First-principles data

[HSE06 hybrid DFT] C vacancy with added 3 H near the interface of SiO2 on the polar faces of 4H-SiC, 3.8 Å into the 4H-SiC from interface 1, the Si face, (0001), of 4H-SiC against SiO2 (remark: one site in one model): net spin moment (charge state +3) = 0.00 μB
[HSE06 hybrid DFT] Si_2O≡Si• dangling bond with added OH, near the Al2O3/Si(001) interface, 0.6 Å into the Si from interface 1, the upper (001) face of Si against Al2O3 (remark: one site in one model): net spin moment (charge state 0) = 0.00 μB
[HSE06 hybrid DFT] interstitial Si near the interface of SiO2 on Si3N4, 2.3 Å into the amorphous Si3N4 from interface 1, bonded to 2 N at charge +2, bonded to 1 N + 3 Si at charge -2 (remark: one site in one model): net spin moment (charge state -1) = 1 μB, length of the Si atom's shortest bond, to N (charge state -1) = 1.673 Å, intrinsic atomic orbital (IAO) charge of the Si atom (charge state -1) = 0.23 e, largest Hirshfeld spin of one atom, on Si (charge state -1) = 0.41 μB
[HSE06 hybrid DFT] V_Ge center in the near-interface region of SiO2-on-Si0.75Ge0.25(110) with Si0.75Ge0.25 strained in plane to Si, 4.6 Å into the Si0.75Ge0.25 from interface 2, at a site bonded to 4 Si (remark: one site in one model; the defect moves or rebonds away from this site): net spin moment (charge state +1) = 1 μB, shortest distance across the vacancy, Si-Si (charge state +1) = 2.36 Å, largest Hirshfeld spin of one atom, on Si (charge state +1) = 0.41 μB
[HSE06 hybrid DFT] O vacancy near the interface of HfO2/SiO2 on Si(001) (model 2), 2.4 Å into the amorphous SiO2 from interface 3, the second interface of SiO2 with HfO2, at a site bonded to 2 Si (remark: one site in one model): net spin moment (charge state +2) = 0.00 μB, shortest distance across the vacancy, Si-Si (charge state +2) = 5.21 Å
[HSE06 hybrid DFT] substitutional B on the Si sublattice with added H, close to the interface of SiO2 on Si(001) (model 2), 2.8 Å into the Si from interface 1 (remark: one site in one model): net spin moment (charge state 0) = 0.00 μB